| Formula | Space group | Case | Functional | Remark | Calculated energy band gap [eV] | experimental value |
|---|---|---|---|---|---|---|
| cobalt beryllium germanide (Co3BeGe2) | P-6m2 | non-spin-polarized | r2SCAN | - | 0.00 | - |
| Be8 S3 Se7 Zn2 | P2 | - | G0W0 with spin-orbit coupling | - | 4.09 | - |
| iron oxide (Fe3O4) | R-3m | - | r²SCAN+U+rVV10 | - | 0.27 | - |
| magnesium molybdenum oxide (MgMo2O7) | P2_1/c | - | HSE06 | - | 5.31 | - |
| lanthanum yttrium silver fluoride (LaY2Ag3F12) | P3 | - | HSE06 | - | 4.79 | - |
| Hg1 Se3 Si1 | Pnma | - | HSE06 | - | 2.10 | - |
| Ta7W | Im-3m | - | r²SCAN+rVV10 | - | 0.00 | - |
| Al2 Mg1 N4 Si1 | Pmn2_1 | - | HSE06 | - | 5.66 | - |
| vulcanite CuTe | - | - | r2SCAN | - | 0.00 | - |
| Cu16Cd7PdSi8Te8S24 | Cm | - | r²SCANh | - | 0.61 | - |
| scandium iridium bromide (Sc7IrBr12) | R-3 | - | HSE06 | - | 0.48 | - |
| CrO2 | Pbca | - | HSE06 | - | 0.39 | - |
| cesium tin telluride (Cs2SnTe3) | C2/m | - | HSE06+D3 | - | 1.55 | - |
| intermetallic RaLa3Ga4 | Pmmn | - | r²SCAN+rVV10 | - | 0.00 | - |
| potassium niobium oxide (KNbO3) | C2/c | - | PBEsol | - | 3.56 | - |
| Ca7Cd4Sb4Te5 | P-3m1 | - | G0W0 with spin-orbit coupling | - | 1.45 | - |
| Nb2O3 | R-3c | - | HSE06 | - | 0.00 | - |
| Ra2CdO3 | Cmc21 | - | r²SCAN+rVV10 | - | 1.38 | - |
| Ba1 Cd1 Se4 Si1 | Fdd2 | - | HSE06 | - | 3.43 | - |
| intermetallic NaPtIn2 | Fm-3m | - | r²SCAN+rVV10 | - | 0.00 | - |
| barium tungsten sulfide (BaWS4) | P2_1/c | - | HSE06 | - | 2.62 | - |
| CrB-type SrGe | - | - | HSE06 | - | 0.00 | - |
| Ni18TlAl12Te2 | P4/mmm | - | r2SCAN | - | 0.00 | - |
| YTa3N6 | P21/m | - | HSE06 | - | 1.30 | - |
| yttrium zirconium nitride (YZr2N3) | I4/mmm | - | HSE06 | - | 0.00 | - |
| TiWO4 | P21/c | - | r2SCAN | - | 0.00 | - |
| Ba1 Se3 Si1 | Pnma | - | evGW0 | - | 3.43 | - |
| aluminum carbide (Al4C3) | R-3c | - | HSE06 | - | 1.21 | Al4C3 (R-3m): band gap 3.0 eV (approximate value) |
| Br1 Cl4 Cs3 Tb2 Te2 | Pmmn | - | HSE06 | 4f levels left out | 2.69 | - |
| K1 Nb1 O6 Te1 | Ima2 | - | HSE06 | - | 4.15 | - |
| Ag2 Al3 Au4 Ga3 O12 | C2/m | non-spin-polarized | HSE06 | - | 1.84 | - |
| zirconium tungsten boride (Zr7WB16) | R-3m | - | r2SCAN | - | 0.00 | - |